Formula; Symmetry; System; Functional; Result
IrIn3(100) slab; Pnma; 7.5 Å film; r2SCAN; "mean nearest-neighbour distance 2.647 angstrom; distance between the top and bottom atomic planes of the slab 6.920 angstrom; minimum distance between any two atoms 2.608 angstrom"
Zr2AuAg; P4mm; (110) surface, 4.9 Å film; r2SCAN; "mean nearest-neighbour distance 2.809 angstrom; distance between the top and bottom atomic planes of the slab 2.923 angstrom; minimum distance between any two atoms 2.750 angstrom"
Co3Ga2Ge2; C2/m; -; HISS; calculated band gap 0.0 eV
AgAlS2(100) slab; Pna2_1; 16.4 Å film; LDA; electron affinity χ 4.5 eV
Zr4Os; P-1; -; PET-OMAD-S (machine-learned potential); cell volume per atom 20 Å3/atom
Ag4TeO4S; P2_13; Au(Ag) defect (6-fold site), 1 in 16; r2SCAN; substitution energy E_sub 0.4 eV
Mg2CuNiGe2; Ibam; (010) surface, 12.3 Å film; r²SCAN+rVV10; average DOS within approximately ±0.2 eV of the Fermi level 0.540 states/eV per atom
NiVO4; C2/m; -; HISS; maximum spin magnetic moment on a single atom 0.916 μB